Computed values

2H-MoS2 (P63/mmc) with I on 2.08% of the S sites (7.7×10²⁰ cm⁻³), bulk layered crystal, periodic array of neutral dopants, at the undoped r2SCAN+rVV10 lattice, no spin-orbit coupling by r2SCAN on r2SCAN+rVV10 geometries (remark: not checked against measurements; its carriers are neither clearly free nor bound) => projection of the CBM state onto I 2.4 %, CB edge exchange splitting (minority spin minus majority spin) 0.029 eV